Calculated properties

gaseous PbH2⁻, doublet, anion of: lead dihydride | ωB97X-D3(BJ) | distance from central Pb to ligand H 1.872 Å | θ(H–Pb–H) 91 deg